Crystal  Case  Functional  Remark  Second-step (In–Sb bond scission) transition-state electronic energy relative to the reactants at infinite separation [kJ/mol]
In-Sb bond oxidation in an aqueous medium with Br₂ as the oxidizing agent (InSb represented by an InCl₂(H₂O)-SbH₂ cluster)  3 additional explicit water molecules, 1 M etchant, stepwise oxidation  ωB97M-V/SMD//B3LYP-D4  this method missed its lab check; the vibrations don't confirm a saddle; includes the metal's uptake of water; the metal may hold too few waters  -248.3